Calculated properties

Compound, Space group, System, Method, Remark, Result, observed
Hg2Zn5Te7, R3m, "neutral Hg vacancy (site 1 of 2), 42-atom cell, from the pure elements", DFT-LDA, doubtful: it includes the strain energy of another functional's geometry, formation enthalpy 1.59 eV, -
Sc4Au2CuGa, R-3m, -, PET-OMat-S (machine-learned potential), without LO-TO splitting, highest optical phonon frequency at Γ 212 1/cm, -
trigonal Na3InCl6, P-31c, "(0001) surface, 12.4 Å film", DFT (PBEsol), -, γ_surf 0.09 J/m^2, -
Cd3Zn2S3Se2, Imm2, "neutral Cd vacancy defect (VCd) (next to 2 S and 2 Se), 30-atom cell, from the pure elements", DFT (r2SCAN), -, formation enthalpy 3.49 eV, -
Cd2HgZn3S6, P3m1, "neutral Cd vacancy (site 1 of 2), 36-atom cell", hybrid DFT (HSE06), "doubtful: the moment doesn't fit the electron count, so bands are partly filled on this k-mesh", calculated largest gap near E_F 1.619 eV; calculated highest occupied to lowest unoccupied eigenvalue gap 0.000 eV; total magnetization of the cell 1 μB; maximum site-projected spin moment 0.423 μB, -
WTi2IrO8, Cmm2, "neutral Ti vacancy (site 2 of 2), 24-atom cell, from the pure elements", optB86b-vdW, doubtful: it includes the strain energy of another functional's geometry, formation enthalpy 8.19 eV, -
Hf3Co4Si4, Immm, "neutral Hf vacancy defect (VHf) (6-fold site), 33-atom cell", DFT (r2SCAN), -, DOS near E_F (about ±0.4 eV) 0.644 states/eV per atom, -
MgLa2Ga2, -, "slab model of the (100) surface, about 8 Å thick (on the ordered crystal's own axes)", DFT-LDA, -, DOS near E_F (about ±0.2 eV) 1.156 states/eV per atom, -
As2SSe2, C2/m, -, M08-HX, -, calculated largest gap near E_F 2.839 eV; calculated highest occupied to lowest unoccupied eigenvalue gap 2.839 eV, "As2SSe2 (amorphous): optical gap = 1.62 eV (298 K, photon energy where absorption coefficient is about 8 cm-1, optical transmission)"
HfRu2Si2, I4/mmm, "(1 0 0)-oriented surface, 6.1 Å film", hybrid DFT (HSE06), -, calculated band gap 0.00 eV, -
KB2SbO6, R-3, "P-on-Sb substitution (PSb), 1 in 4", hybrid DFT (HSE06), -, cell parameter a 4.791 Å; c 18.45 Å; mean dopant-site bond length (CN = 6) 1.717 Å; ΔV_atom/V_atom -3.749 %, -
Co2Pt3Ni4, C2/m, -, DFT (PBEsol), -, longitudinal wave velocity of the polycrystalline aggregate 5.231 km/s; transverse acoustic velocity v_T in polycrystalline form 2.754 km/s; Debye characteristic temperature from elastic data 399.3 K, -